First-principles data

formula & case & theory & remark & oxygen-17 quadrupolar coupling C_Q [MHz] \\
\hline
amorphous InGaZnO4 & O atom (bonded to 3 Ga; 2.86 Å from the defect) at interstitial H (charge +1; as a hydroxyl; nearest metals Ga at 2.4 Å, Ga at 2.7 Å, Zn at 2.7 Å, Ga at 2.8 Å and Ga at 3.2 Å) & HSE06 on r2SCAN geometries & such values missed their lab check; a learned potential made the glass; includes a lasting rearrangement of the glass & 5.53 \\